First-principles data

DFT (PBEsol) predicts that cubic La<sub>3</sub>S<sub>4</sub> (I-43d, cubic) has a phonon-limited resistivity at 300 K along the best direction of 238.29 μΩ cm, a ratio of the highest to the lowest resistivity by direction of 1.00, a phonon-limited resistivity at 77 K by Ziman's formula of 40.51 μΩ cm, a rise of the phonon-limited resistivity with temperature at 300 K of 0.358 % per K, a Drude lifetime of the electrons at 300 K of 4.2 fs and a plasma energy in PBEsol of 2.22 eV.
DFT (PBEsol) gives cubic Sc<sub>3</sub>SnB (Pm-3m, cubic) a phonon-limited resistivity at 300 K along the best direction of 57.57 μΩ cm, a ratio of the highest to the lowest resistivity by direction of 1.00, a phonon-limited resistivity at 77 K by Ziman's formula of 6.57 μΩ cm, a rise of the phonon-limited resistivity with temperature at 300 K of 0.412 % per K, a Drude lifetime of the electrons at 300 K of 31.7 fs and a plasma energy in PBEsol of 1.64 eV.
r2SCAN meta-GGA predicts that tetragonal Nb<sub>3</sub>Cu<sub>2</sub> (I4/mmm, tetragonal) has a phonon-limited resistivity at 300 K along the best direction of 18.66 μΩ cm.
r2SCAN meta-GGA gives trigonal Dy<sub>2</sub>Rh<sub>3</sub>In (P-3m1, trigonal) a phonon-limited resistivity at 300 K along the best direction of 16.89 μΩ cm.
r2SCAN meta-GGA predicts that β1-Mg<sub>3</sub>In has a phonon-limited resistivity at 300 K along the best direction of 10.41 μΩ cm.
DFT (PBEsol) predicts that hexagonal LuBeGe (P-6m2, hexagonal) has a phonon-limited resistivity at 300 K along the best direction of 13.48 μΩ cm, a ratio of the highest to the lowest resistivity by direction of 1.30, a phonon-limited resistivity at 77 K by Ziman's formula of 1.75 μΩ cm, a rise of the phonon-limited resistivity with temperature at 300 K of 0.395 % per K, a Drude lifetime of the electrons at 300 K of 13.6 fs and a plasma energy in PBEsol of 4.96 eV.
DFT (PBEsol) gives ScCoNiSi3 (I4/mmm) a phonon-limited resistivity at 300 K along the best direction of 28.90 μΩ cm, a ratio of the highest to the lowest resistivity by direction of 2.43, a phonon-limited resistivity at 77 K by Ziman's formula of 3.96 μΩ cm, a rise of the phonon-limited resistivity with temperature at 300 K of 0.389 % per K, a Drude lifetime of the electrons at 300 K of 11.1 fs and a plasma energy in PBEsol of 3.50 eV.
r2SCAN meta-GGA gives orthorhombic Ti<sub>6</sub>Ge<sub>5</sub> (Ibam, orthorhombic) a phonon-limited resistivity at 300 K along the best direction of 92.23 μΩ cm.
DFT (PBEsol) gives tetragonal dizirconium silicide (I4/mcm, tetragonal) a phonon-limited resistivity at 300 K along the best direction of 11.75 μΩ cm, a ratio of the highest to the lowest resistivity by direction of 2.48, a phonon-limited resistivity at 77 K by Ziman's formula of 2.40 μΩ cm, a rise of the phonon-limited resistivity with temperature at 300 K of 0.379 % per K, a Drude lifetime of the electrons at 300 K of 19.9 fs and a plasma energy in PBEsol of 3.55 eV.
r2SCAN meta-GGA predicts that monoclinic Ho<sub>3</sub>Cu<sub>4</sub>Sn<sub>4</sub> (C2/m, monoclinic) has a phonon-limited resistivity at 300 K along the best direction of 14.86 μΩ cm.
r2SCAN meta-GGA gives orthorhombic Ti<sub>2</sub>NbSnN (Cmcm, orthorhombic) a phonon-limited resistivity at 300 K along the best direction of 41.69 μΩ cm.
DFT (PBEsol) predicts that hexagonal Mg<sub>2</sub>Ga (P-62c, hexagonal) has a phonon-limited resistivity at 300 K along the best direction of 28.36 μΩ cm, a ratio of the highest to the lowest resistivity by direction of 1.11, a phonon-limited resistivity at 77 K by Ziman's formula of 5.94 μΩ cm, a rise of the phonon-limited resistivity with temperature at 300 K of 0.349 % per K, a Drude lifetime of the electrons at 300 K of 7.8 fs and a plasma energy in PBEsol of 4.61 eV.
r2SCAN meta-GGA predicts that MoSi2-type Ti<sub>2</sub>Zn (I4/mmm, tetragonal) has a phonon-limited resistivity at 300 K along the best direction of 41.38 μΩ cm.
DFT (PBEsol) predicts that η2-CuAl (C2/m, monoclinic) has a phonon-limited resistivity at 300 K along the best direction of 4.00 μΩ cm, a ratio of the highest to the lowest resistivity by direction of 1.54, a phonon-limited resistivity at 77 K by Ziman's formula of 0.57 μΩ cm, a rise of the phonon-limited resistivity with temperature at 300 K of 0.384 % per K, a Drude lifetime of the electrons at 300 K of 22.7 fs and a plasma energy in PBEsol of 6.74 eV.
r2SCAN meta-GGA gives monoclinic Ta<sub>4</sub>Ga<sub>2</sub>C (C2/m, monoclinic) a phonon-limited resistivity at 300 K along the best direction of 16.89 μΩ cm, a ratio of the highest to the lowest resistivity by direction of 4.84, a phonon-limited resistivity at 77 K by Ziman's formula in r2SCAN of 4.48 μΩ cm, a rise of the phonon-limited resistivity with temperature at 300 K in r2SCAN of 0.367 % per K, a Drude lifetime of the electrons at 300 K in r2SCAN of 10.6 fs and a plasma energy in r2SCAN of 4.16 eV.
r2SCAN meta-GGA gives orthorhombic BaCu<sub>2</sub>Ge (Pmmn, orthorhombic) a phonon-limited resistivity at 300 K along the best direction of 19.54 μΩ cm.
DFT (PBEsol) gives orthorhombic HfTi<sub>2</sub>O (Cmmm, orthorhombic) a phonon-limited resistivity at 300 K along the best direction of 16.36 μΩ cm, a ratio of the highest to the lowest resistivity by direction of 2.02, a phonon-limited resistivity at 77 K by Ziman's formula of 2.41 μΩ cm, a rise of the phonon-limited resistivity with temperature at 300 K of 0.400 % per K, a Drude lifetime of the electrons at 300 K of 15.9 fs and a plasma energy in PBEsol of 3.66 eV.
DFT (PBEsol) predicts that Au3In (Pmmn) has a phonon-limited resistivity at 300 K along the best direction of 7.41 μΩ cm, a ratio of the highest to the lowest resistivity by direction of 1.45, a phonon-limited resistivity at 77 K by Ziman's formula of 2.12 μΩ cm, a rise of the phonon-limited resistivity with temperature at 300 K of 0.339 % per K, a Drude lifetime of the electrons at 300 K of 8.3 fs and a plasma energy in PBEsol of 8.02 eV.
r2SCAN meta-GGA gives rock-salt HfN (Fm-3m) a phonon-limited resistivity at 300 K along the best direction of 15.64 μΩ cm.
r2SCAN meta-GGA predicts that monoclinic Sc<sub>5</sub>Se<sub>8</sub> (C2/m, monoclinic) has a phonon-limited resistivity at 300 K along the best direction of 60.84 μΩ cm.
r2SCAN meta-GGA gives CrB-type VB (Cmcm) a phonon-limited resistivity at 300 K along the best direction of 8.86 μΩ cm.
r2SCAN meta-GGA predicts that hexagonal Ti<sub>5</sub>Si<sub>3</sub>C (P6<sub>3</sub>/mcm, hexagonal) has a phonon-limited resistivity at 300 K along the best direction of 37.30 μΩ cm.
DFT (PBEsol) predicts that tetragonal Nb<sub>3</sub>P (I-4, tetragonal) has a phonon-limited resistivity at 300 K along the best direction of 230.97 μΩ cm, a ratio of the highest to the lowest resistivity by direction of 1.08, a phonon-limited resistivity at 77 K by Ziman's formula of 34.13 μΩ cm, a rise of the phonon-limited resistivity with temperature at 300 K of 0.371 % per K, a Drude lifetime of the electrons at 300 K of 7.0 fs and a plasma energy in PBEsol of 1.69 eV.
DFT (PBEsol) gives orthorhombic MoPt<sub>2</sub>Si<sub>3</sub> (Pmc2<sub>1</sub>, orthorhombic) a phonon-limited resistivity at 300 K along the best direction of 15.63 μΩ cm, a ratio of the highest to the lowest resistivity by direction of 2.80, a phonon-limited resistivity at 77 K by Ziman's formula of 3.15 μΩ cm, a rise of the phonon-limited resistivity with temperature at 300 K of 0.377 % per K, a Drude lifetime of the electrons at 300 K of 18.4 fs and a plasma energy in PBEsol of 3.55 eV.